compound & symmetry & functional & remark & result \\
\hline
CrFeNi$_2$ & #12 & r2SCAN & - & largest atomic moment 3.21 μB; magnetisation 1.15 T; size of the spin polarisation at Fermi level 32 % \\
LiCa$_3$RuO$_6$ & #167 & HSE06 & - & largest atomic moment 1.62 μB; magnetisation 0.00 T; lead of parallel spins over the best other order -21.1 meV per magnetic atom \\
Mg$_3$Co$_4$Ge$_3$ & #139 & r2SCAN & the magnetic order is undecided & largest atomic moment 0.38 μB; magnetisation 0.00 T; size of the spin polarisation at Fermi level 0.00 %; lead of parallel spins over the best other order -1 meV per magnetic atom \\
Hf$_4$VC$_3$As$_2$ & #164 & PBEsol & the magnetic order is undecided & largest atomic moment 0.27 μB; magnetisation 0.00 T; size of the spin polarisation at Fermi level 0.00 %; lead of parallel spins over the best other order -1 meV per magnetic atom \\